{"formula": "orthorhombic HfAl", "sg": "Cmcm", "case": "at stoichiometry", "xc": "PBEsol + transition-state theory with r2SCAN vibrations", "remark": "the same calculation in r2SCAN missed its lab check on diffusion in compounds; a lower path may exist", "Arrhenius activation energy of the b-axis mass-transport diffusion coefficient of complete formula units (not a tracer coefficient) at 300 °C [eV]": 4.83, "log10 of the mass-transport (not tracer) diffusion coefficient of whole formula units in cm²/s at 100 °C along the b axis": -64.9, "log10 of the mass-transport (not tracer) diffusion coefficient of whole formula units in cm²/s at 300 °C along the b axis": -42.1, "log10 of the mass-transport (not tracer) diffusion coefficient of whole formula units in cm²/s at 400 °C along the b axis": -35.8}